First-principles data

IrScLa (P4/nmm); r2SCAN meta-GGA; Vzz(La) 13.4 ×10²¹ V/m²; (Vxx − Vyy)/Vzz at the La site 0.00; size of the La NMR quadrupolar coupling CQ 66.7 MHz; highest nuclear quadrupole resonance frequency of lanthanum 14.3 MHz; Vzz(Sc) 1.50 ×10²¹ V/m²; (Vxx − Vyy)/Vzz at the Sc site 0.00
Ca3Pd3TlPb2 (Amm2); r2SCAN meta-GGA; colour parameter L* 82; a* value 0.00; b* value 8; C* 8
BaAl3 (P63/mmc); r2SCAN meta-GGA; real part of the relative permittivity at 633 nm 1.6; imaginary relative permittivity (2nk) at 633 nm 17
ScGdSb (P4/nmm); r2SCAN+rVV10; mean Gd Bader volume 21.7 Å3; mean Sc Bader volume 16.2 Å3; mean Sb Bader volume 39.4 Å3
C₂H₄N₃O₄PZn (Pca2₁); r2SCAN+SOC; energy separation of the spin-split valence bands 0.00 meV; magnitude of the conduction-band spin splitting 0.00 meV
KAsO₃ (P2₁2₁2₁); r2SCAN meta-GGA; Vzz(K) -1.36 ×10²¹ V/m²; (Vxx − Vyy)/Vzz at the K site 0.71; size of the K NMR quadrupolar coupling CQ 1.98 MHz; highest nuclear quadrupole resonance frequency of potassium 1.07 MHz; Vzz(As) -20.0 ×10²¹ V/m²; (Vxx − Vyy)/Vzz at the As site 0.57
AlZn₃Ag₄Sr₂ (P-4m2); r2SCAN meta-GGA; elastic modulus c11 80.7 GPa; elastic modulus c12 38.2 GPa; elastic modulus c13 59.6 GPa; elastic modulus c33 66.6 GPa; elastic modulus c44 22.1 GPa; elastic modulus c66 11.6 GPa
KGa(SO4)2 (C2/m); HSE06 hybrid DFT; calculated smallest valence-to-conduction band separation at the same k-point 6.89 eV; calculated band gap in the presence of spin-orbit coupling 6.79 eV
C₁₁H₂₁N₂O₅P (P2₁); r2SCAN+rVV10; shortest H–N distance 1.03 Å; shortest C–H distance 1.09 Å; shortest C–O distance 1.22 Å; shortest C–N distance 1.29 Å; shortest P–O distance 1.48 Å; C–C nearest-neighbor distance 1.49 Å
Zn₂Cu₈Ti (C2/m); r2SCAN meta-GGA; number of electrons in occupied 3d states per Ti atom 3.1; barycentre of the filled part of the Ti 3d band referenced to the Fermi energy -2.35 eV; number of electrons in occupied 3d states per Cu atom 9.8; barycentre of the filled part of the Cu 3d band referenced to the Fermi energy -3.41 eV; number of electrons in occupied 3d states per Zn atom 10; barycentre of the filled part of the Zn 3d band referenced to the Fermi energy -7.79 eV
HfKRb₂OF₅ (I4mm); r2SCAN shifted to the HSE06 gap; photon energy hν at the 1 per micron onset of direct absorption 6.18 eV; calculated E_onset − Eg 0.15 eV; photon energy hν at the 10 per micron onset of direct absorption 8.08 eV; coefficient of direct absorption for 589 nm light 0.00 per μm; limiting efficiency of a 0.5-micrometre-thick solar cell based on the direct absorption spectrum 0.0 %
Ti₃Mg (P-6m2); r2SCAN meta-GGA; product of resistivity and electron mean free path along the least favourable axis 33.3 ×10⁻¹⁶ Ω m²
Re₂MgBa₃O₉ (P-3m1); r2SCAN meta-GGA; electron DOS mass mde 4.5 m_0; electron effective density of states (Nc) at room temperature 2.4e+20 cm^-3; energy distance to the next-lowest conduction band with the same spin orientation 0.01 eV; hole mass 2.1 m_0; effective hole mass for density of states calculations 5.4 m_0; Nv at room temperature 3.1e+20 cm^-3
Bi₂Sn₂Mg₇ (Cmmm); r2SCAN meta-GGA; shear modulus 21.7 GPa; Young's modulus of elasticity 53.7 GPa; ν 0.24; volumetric mass density 4.38 g/cm3; inverse volume compressibility 33.7 GPa; universal elastic anisotropy index 0.66
C₉H₁₀Br₂N₂O₃ (P-1); r2SCAN+rVV10; shortest C–Br distance 1.85 Å
Pt₆PdTi (P4/mmm); r2SCAN meta-GGA; number of electrons in occupied 3d states per Ti atom 2.7; barycentre of the filled part of the Ti 3d band referenced to the Fermi energy -2.97 eV; number of electrons in occupied 4d states per Pd atom 9.3; barycentre of the filled part of the Pd 4d band referenced to the Fermi energy -2.64 eV; number of electrons in occupied 5d states per Pt atom 8.9; barycentre of the filled part of the Pt 5d band referenced to the Fermi energy -3.56 eV
Sc4CO (Imma); r2SCAN meta-GGA; mean Sc Bader volume 13.9 Å3; mean C Bader volume 18.6 Å3; mean O Bader volume 13.1 Å3
WRh2Pt (Amm2); r2SCAN meta-GGA; mean atoms-in-molecules (AIM) charge on W 1.22 e; mean atoms-in-molecules (AIM) charge on Rh -0.29 e; mean atoms-in-molecules (AIM) charge on Pt -0.64 e
VCrIrSi (F-43m); r2SCAN meta-GGA; vanadium 3d density of states at the Fermi energy per eV per vanadium atom 0.27; chromium 3d density of states at the Fermi energy per eV per chromium atom 0.53; iridium 5d density of states at the Fermi energy per eV per iridium atom 0.20; silicon 3p density of states at the Fermi energy per eV per silicon atom 0.018
Cu2AuGa (I-4m2); r2SCAN meta-GGA; number of electrons in occupied 4p states per Ga atom 2.7; barycentre of the filled part of the Ga 4p band referenced to the Fermi energy -4.19 eV
C8H10F2N6O3 (P-1); r2SCAN+rVV10; me* 2.70 m_0
Ti3AgC (Pm-3m); r2SCAN meta-GGA; mean atoms-in-molecules (AIM) charge on Ti 1.43 e; mean atoms-in-molecules (AIM) charge on Ag -1.94 e; mean atoms-in-molecules (AIM) charge on C -2.34 e
Zn₃PtPd₂Mg₃ (P-62m); r2SCAN meta-GGA; number of electrons in occupied 4d states per Pd atom 9.6; barycentre of the filled part of the Pd 4d band referenced to the Fermi energy -3.26 eV; number of electrons in occupied 5d states per Pt atom 9.4; barycentre of the filled part of the Pt 5d band referenced to the Fermi energy -3.70 eV; number of electrons in occupied 3d states per Zn atom 10; barycentre of the filled part of the Zn 3d band referenced to the Fermi energy -7.52 eV
Sc₄As₃ (I-43d); r2SCAN meta-GGA; mean Sc spin magnetic moment including the spin polarization it induces 0.64 Bohr magnetons
Al₃AuSc₄ (P4/mmm); r2SCAN meta-GGA; D(EF) with spin-orbit interaction 0.54 per eV per atom
Ba₄AsSe₃ (Pm-3m); r2SCAN+rVV10; shear modulus 20.5 GPa; Young's modulus of elasticity 52.4 GPa; ν 0.28; volumetric mass density 4.93 g/cm3; inverse volume compressibility 39.0 GPa; universal elastic anisotropy index 1.2
Ca3Mg2Cu2Sb4 (P-3m1); r2SCAN+rVV10; energy separation between the two highest valence bands 0.00 eV
ZrMnNi4 (F-43m); r2SCAN meta-GGA; zirconium 4d density of states at the Fermi energy per eV per zirconium atom 0.48; manganese 3d density of states at the Fermi energy per eV per manganese atom 0.46; nickel 3d density of states at the Fermi energy per eV per nickel atom 0.48
BaLaAgSe3 (Cmcm); r2SCAN+rVV10; mean atomic volume 28.6 Å^3/atom
Sc₆AgS₄ (Cmcm); r2SCAN meta-GGA; mean Ag Bader volume 36.0 Å3; mean Sc Bader volume 12.5 Å3; mean S Bader volume 24.6 Å3
Au₂Cu₃Ni (Cmmm); r2SCAN meta-GGA; product of resistivity and electron mean free path along the least favourable axis 12.2 ×10⁻¹⁶ Ω m²
RhRu₂Zr₃ (P4/mmm); r2SCAN meta-GGA; colour parameter L* 74; a* value 4; b* value 1; C* 4